Formula	Symmetry	Case	Method	Remark	Result
neutral Li atom interacting with a neutral Mo atom in vacuum	-	lowest state found, referenced to the free atoms	scalar-relativistic r2SCAN	not checked against measurements	E_int at R = 0.1 Å 8639.1 eV; E_int at R = 0.125 Å 5964.3 eV; E_int at R = 0.15 Å 4314.7 eV; E_int at R = 0.2 Å 2515.8 eV; E_int at R = 0.25 Å 1633.1 eV; E_int at R = 0.3 Å 1124.8 eV
CCHCHCHCCH2CH2CO_ads on rhodium (211)	-	-	rev-vdW-DF2	this method missed its lab check	ΔEf (vs. CH4(g), H2O(g), H2(g)) 6.76 eV
ferroelectric orthorhombic hafnium(IV) oxide	-	Ta_i	r2SCAN with HSE06 band edges	a lower state may be missing; an unsure finite-size correction	ZPL (h⁺ capture at q = +3) 3.13 eV; E_rel (h⁺ capture at q = +3) 1.58 eV; ⟨ħω⟩ (h⁺ capture, initial q = +3) 49 meV; classical hole capture barrier (q = +3) 0.38 eV; FWHM at 300 K of the luminescence from hole capture by a centre of charge +3 0.76 eV
ordered Sc0.125Al0.875N	No. 8	Zn_Al, chemically ordered alloy, 2a site, 4 N neighbors, mean bond length 1.91 Å	r2SCAN with HSE06 band edges + a polaron self-interaction correction	the host's gap may be too narrow; this method missed its lab check	(-/0) level relative to the valence band maximum 1.32 eV; (-/0) level's depth below the conduction band minimum 4.03 eV